Calculated properties

* monoclinic Ni2In9 in #10: r2SCAN absorptive part of the interband relative permittivity at 3 eV 11, absorptive part of the interband relative permittivity at 5 eV 3.2
* tetragonal Ca2PdGa3Al4 in #115: r2SCAN absorptive part of the interband relative permittivity at 3 eV 21, absorptive part of the interband relative permittivity at 5 eV 5.9
* monoclinic MgAg8In2 in #12: r2SCAN absorptive part of the interband relative permittivity at 3 eV 5.9, absorptive part of the interband relative permittivity at 5 eV 2.9
* orthorhombic TiNi4Zn3 in #51: r2SCAN absorptive part of the interband relative permittivity at 3 eV 15, absorptive part of the interband relative permittivity at 5 eV 6.6
* HfNiAl4 in Cmcm: r2SCAN absorptive part of the interband relative permittivity at 0.5 eV 56, absorptive part of the interband relative permittivity at 0.75 eV 50, absorptive part of the interband relative permittivity at 1 eV 44, absorptive part of the interband relative permittivity at 1.25 eV 40, absorptive part of the interband relative permittivity at 1.5 eV 34, absorptive part of the interband relative permittivity at 2 eV 31
* BaPd2SnP in P4/nmm: r2SCAN absorptive part of the interband relative permittivity at 3 eV 6.3, absorptive part of the interband relative permittivity at 5 eV 7.3
* hexagonal LaCo6Si6 in #191: r2SCAN absorptive part of the interband relative permittivity at 0.5 eV 55, absorptive part of the interband relative permittivity at 0.75 eV 26, absorptive part of the interband relative permittivity at 1 eV 24, absorptive part of the interband relative permittivity at 1.25 eV 25, absorptive part of the interband relative permittivity at 1.5 eV 27, absorptive part of the interband relative permittivity at 2 eV 10
* orthorhombic CaPtSb in #62: r2SCAN absorptive part of the interband relative permittivity at 3 eV 11, absorptive part of the interband relative permittivity at 5 eV 6.6
* cubic TbNi4Au in #216: r2SCAN absorptive part of the interband relative permittivity at 0.5 eV 61, absorptive part of the interband relative permittivity at 0.75 eV 46, absorptive part of the interband relative permittivity at 1 eV 49, absorptive part of the interband relative permittivity at 1.25 eV 41, absorptive part of the interband relative permittivity at 1.5 eV 39, absorptive part of the interband relative permittivity at 2 eV 25
* tetragonal YIn2Sn in #123: r2SCAN absorptive part of the interband relative permittivity at 3 eV 10, absorptive part of the interband relative permittivity at 5 eV 6.4
* orthorhombic ordered Hf0.5Ti0.5Si2 in #38: r2SCAN absorptive part of the interband relative permittivity at 3 eV 20, absorptive part of the interband relative permittivity at 5 eV 16
* NiCu3 in Pmmm: r2SCAN absorptive part of the interband relative permittivity at 3 eV 9.5, absorptive part of the interband relative permittivity at 5 eV 5.5
* monoclinic Ba3Rh4Zn2 in #12: r2SCAN absorptive part of the interband relative permittivity at 0.5 eV 47, absorptive part of the interband relative permittivity at 0.75 eV 27, absorptive part of the interband relative permittivity at 1 eV 23, absorptive part of the interband relative permittivity at 1.25 eV 27, absorptive part of the interband relative permittivity at 1.5 eV 25, absorptive part of the interband relative permittivity at 2 eV 17
* rhombohedral La4Ni2InB6 in #166: r2SCAN absorptive part of the interband relative permittivity at 3 eV 16, absorptive part of the interband relative permittivity at 5 eV 8.3
* cubic MgRhIrSi in #216: r2SCAN absorptive part of the interband relative permittivity at 0.5 eV 21, absorptive part of the interband relative permittivity at 0.75 eV 28, absorptive part of the interband relative permittivity at 1 eV 28, absorptive part of the interband relative permittivity at 1.25 eV 24, absorptive part of the interband relative permittivity at 1.5 eV 20, absorptive part of the interband relative permittivity at 2 eV 15
* trigonal Sc3CuGa2 in #164: r2SCAN absorptive part of the interband relative permittivity at 0.5 eV 45, absorptive part of the interband relative permittivity at 0.75 eV 15, absorptive part of the interband relative permittivity at 1 eV 13, absorptive part of the interband relative permittivity at 1.25 eV 21, absorptive part of the interband relative permittivity at 1.5 eV 24, absorptive part of the interband relative permittivity at 2 eV 20
* orthorhombic Zr2NiPd in #38: r2SCAN absorptive part of the interband relative permittivity at 0.5 eV 71, absorptive part of the interband relative permittivity at 0.75 eV 59, absorptive part of the interband relative permittivity at 1 eV 44, absorptive part of the interband relative permittivity at 1.25 eV 33, absorptive part of the interband relative permittivity at 1.5 eV 25, absorptive part of the interband relative permittivity at 2 eV 19
* orthorhombic AuSn in #62: r2SCAN absorptive part of the interband relative permittivity at 0.5 eV 115, absorptive part of the interband relative permittivity at 0.75 eV 52, absorptive part of the interband relative permittivity at 1 eV 32, absorptive part of the interband relative permittivity at 1.25 eV 30, absorptive part of the interband relative permittivity at 1.5 eV 29, absorptive part of the interband relative permittivity at 2 eV 26
* tetragonal NbFeRh2 in #123: r2SCAN absorptive part of the interband relative permittivity at 0.5 eV 31, absorptive part of the interband relative permittivity at 0.75 eV 22, absorptive part of the interband relative permittivity at 1 eV 16, absorptive part of the interband relative permittivity at 1.25 eV 20, absorptive part of the interband relative permittivity at 1.5 eV 33, absorptive part of the interband relative permittivity at 2 eV 49
* tetragonal CaZnIn3 in #107: r2SCAN absorptive part of the interband relative permittivity at 0.5 eV 15, absorptive part of the interband relative permittivity at 0.75 eV 19, absorptive part of the interband relative permittivity at 1 eV 21, absorptive part of the interband relative permittivity at 1.25 eV 29, absorptive part of the interband relative permittivity at 1.5 eV 31, absorptive part of the interband relative permittivity at 2 eV 30
* La2Cu3Ga in Fmmm: r2SCAN absorptive part of the interband relative permittivity at 3 eV 8.2, absorptive part of the interband relative permittivity at 5 eV 6.8
* TaNbGe4 in C2/m: r2SCAN absorptive part of the interband relative permittivity at 3 eV 24, absorptive part of the interband relative permittivity at 5 eV 12
* tetragonal NiPdGaAl in #99: r2SCAN absorptive part of the interband relative permittivity at 3 eV 11, absorptive part of the interband relative permittivity at 5 eV 9.3
* orthorhombic ThAu in #63: r2SCAN absorptive part of the interband relative permittivity at 0.5 eV 61, absorptive part of the interband relative permittivity at 0.75 eV 53, absorptive part of the interband relative permittivity at 1 eV 41, absorptive part of the interband relative permittivity at 1.25 eV 29, absorptive part of the interband relative permittivity at 1.5 eV 27, absorptive part of the interband relative permittivity at 2 eV 19